At the ωB97M(2)//PBE0-D3(BJ) level, the gas-phase reaction Rh(EtCp)(C2H4)2 → Rh(C2H4)2 + EtCp (remark: not checked against measurements; far from the other functionals) shows a bond dissociation enthalpy (BDE) at 298 K of 385.4 kJ mol⁻¹. At the PBE0-D3(BJ) level, the gas-phase reaction GeMe2(NMe2)2 → GeMe2(NMe2) + NMe2 (remark: not checked against measurements) shows a bond dissociation enthalpy (BDE) at 298 K of 289.9 kJ mol⁻¹ and a ΔS_rxn at 298 K and 1 bar of 200 J/(mol K). According to CCSD(T)//PBE0-D3(BJ), the gas-phase reaction BH3(NH2Me) → BH3 + MeNH2 has a bond dissociation enthalpy (BDE) at 298 K of 138.0 kJ mol⁻¹. At the ωB97M-V//PBE0-D3(BJ) level, the gas-phase reaction Rh(C5Me5)(cod) → Rh(cod) + C5Me5 (cod: 1,5-cyclooctadiene) (remark: not checked against measurements) shows a bond dissociation enthalpy (BDE) at 298 K of 385.8 kJ mol⁻¹, a ΔG_rxn at 298 K and 1 bar of 316 kJ mol⁻¹, a ΔG_rxn at 500 K and 1 bar of 269 kJ mol⁻¹ and a ΔG_rxn at 700 K and 1 bar of 222 kJ mol⁻¹. According to ωB97M(2)//PBE0-D3(BJ), the gas-phase reaction GaEt3(SMe2) → GaEt3 + Me2S (remark: this method missed its lab check) has a bond dissociation enthalpy (BDE) at 298 K of 58.2 kJ mol⁻¹. According to CCSD(T)//PBE0-D3(BJ), the gas-phase reaction GaCl2(NMe2) → GaCl2 + NMe2 (remark: not checked against measurements) has a bond dissociation enthalpy (BDE) at 298 K of 324.1 kJ mol⁻¹. At the ωB97M-V//PBE0-D3(BJ) level, the gas-phase reaction Sn(SH)4 → Sn(SH)3 + SH (remark: not checked against measurements) shows a bond dissociation enthalpy (BDE) at 298 K of 283.6 kJ mol⁻¹, a ΔG_rxn at 298 K and 1 bar of 237 kJ mol⁻¹, a ΔG_rxn at 500 K and 1 bar of 205 kJ mol⁻¹ and a ΔG_rxn at 700 K and 1 bar of 173 kJ mol⁻¹. At the ωB97M(2)//PBE0-D3(BJ) level, the gas-phase reaction Ca(nacnac)2 → Ca(nacnac) + nacnac (nacnac: N,N'-dimethyl-2,4-pentanediiminato) (remark: not checked against measurements) shows a bond dissociation enthalpy (BDE) at 298 K of 418.8 kJ mol⁻¹. At the CCSD(T)//PBE0-D3(BJ) level, the gas-phase reaction Be(NH2)2 → Be(NH2) + NH2 (remark: not checked against measurements) shows a bond dissociation enthalpy (BDE) at 298 K of 487.5 kJ mol⁻¹. At the PBE0-D3(BJ) level, the gas-phase reaction NbCl4Br → NbCl4 + Br (remark: not checked against measurements) shows a bond dissociation enthalpy (BDE) at 298 K of 217.2 kJ mol⁻¹ and a ΔS_rxn at 298 K and 1 bar of 140 J/(mol K). At the PBE0-D3(BJ) level, the gas-phase reaction MoCl5(NH2Me) → MoCl5 + MeNH2 (remark: this method missed its lab check) shows a bond dissociation enthalpy (BDE) at 298 K of 116.7 kJ mol⁻¹ and a ΔS_rxn at 298 K and 1 bar of 163 J/(mol K). According to PBE0-D3(BJ), the gas-phase reaction W(vtms)(CO)5 → W(CO)5 + SiMe3(vinyl) (vtms: vinyltrimethylsilane) (remark: this method missed its lab check) has a bond dissociation enthalpy (BDE) at 298 K of 147.0 kJ mol⁻¹ and a ΔS_rxn at 298 K and 1 bar of 190 J/(mol K). At the ωB97M(2)//PBE0-D3(BJ) level, the gas-phase reaction Hf(CH2SiMe3)Cl3 → HfCl3 + CH2SiMe3 (remark: not checked against measurements) shows a bond dissociation enthalpy (BDE) at 298 K of 343.5 kJ mol⁻¹. According to ωB97M-V//PBE0-D3(BJ), the gas-phase reaction Ge(CH2Ph)Cl3 → GeCl3 + CH2Ph has a bond dissociation enthalpy (BDE) at 298 K of 275.2 kJ mol⁻¹, a ΔG_rxn at 298 K and 1 bar of 220 kJ mol⁻¹, a ΔG_rxn at 500 K and 1 bar of 179 kJ mol⁻¹ and a ΔG_rxn at 700 K and 1 bar of 138 kJ mol⁻¹. At the ωB97M(2)//PBE0-D3(BJ) level, the gas-phase reaction SnMe3(OSiH3) → SnMe2(OSiH3) + Me shows a bond dissociation enthalpy (BDE) at 298 K of 296.3 kJ mol⁻¹. According to PBE0-D3(BJ), the gas-phase reaction Rh(allyl)(cod) → Rh(allyl) + cod (cod: 1,5-cyclooctadiene) (remark: not checked against measurements) has a bond dissociation enthalpy (BDE) at 298 K of 292.2 kJ mol⁻¹ and a ΔS_rxn at 298 K and 1 bar of 199 J/(mol K). According to r²SCAN-D4//PBE0-D3(BJ), the gas-phase reaction Ni(CO)3(OH2) → Ni(CO)3 + H2O (remark: this method missed its lab check) has a bond dissociation enthalpy (BDE) at 298 K of 35.7 kJ mol⁻¹. According to CCSD(T)//PBE0-D3(BJ), the gas-phase reaction Ge(SMe)4 → Ge(SMe)3 + SMe (remark: not checked against measurements) has a bond dissociation enthalpy (BDE) at 298 K of 306.1 kJ mol⁻¹. According to PBE0-D3(BJ), the gas-phase reaction ScCl2(OMe) → ScCl2 + OMe (remark: not checked against measurements) has a bond dissociation enthalpy (BDE) at 298 K of 467.3 kJ mol⁻¹ and a ΔS_rxn at 298 K and 1 bar of 141 J/(mol K). At the CCSD(T)//PBE0-D3(BJ) level, the gas-phase reaction Mo(cod)(CO)4 → Mo(cod)(CO)3 + CO (cod: 1,5-cyclooctadiene) shows a bond dissociation enthalpy (BDE) at 298 K of 150.9 kJ mol⁻¹. At the ωB97M-V//PBE0-D3(BJ) level, the gas-phase reaction MoCl4(NCMe)2 → MoCl4(NCMe) + MeCN (NCMe: acetonitrile) (remark: this method missed its lab check) shows a bond dissociation enthalpy (BDE) at 298 K of 46.8 kJ mol⁻¹, a ΔG_rxn at 298 K and 1 bar of 4 kJ mol⁻¹, a ΔG_rxn at 500 K and 1 bar of -28 kJ mol⁻¹ and a ΔG_rxn at 700 K and 1 bar of -58 kJ mol⁻¹. According to PBE0-D3(BJ), the gas-phase reaction MnBr(CO)5 → MnBr(CO)4 + CO (remark: this method missed its lab check) has a bond dissociation enthalpy (BDE) at 298 K of 125.7 kJ mol⁻¹ and a ΔS_rxn at 298 K and 1 bar of 167 J/(mol K). At the r²SCAN-D4//PBE0-D3(BJ) level, the gas-phase reaction Sc(SiH3)3 → Sc(SiH3)2 + SiH3 (remark: not checked against measurements) shows a bond dissociation enthalpy (BDE) at 298 K of 203.9 kJ mol⁻¹. At the ωB97M-V//PBE0-D3(BJ) level, the gas-phase reaction GaH2(NH2) → GaH2 + NH2 (remark: not checked against measurements) shows a bond dissociation enthalpy (BDE) at 298 K of 391.5 kJ mol⁻¹, a ΔG_rxn at 298 K and 1 bar of 345 kJ mol⁻¹, a ΔG_rxn at 500 K and 1 bar of 314 kJ mol⁻¹ and a ΔG_rxn at 700 K and 1 bar of 283 kJ mol⁻¹.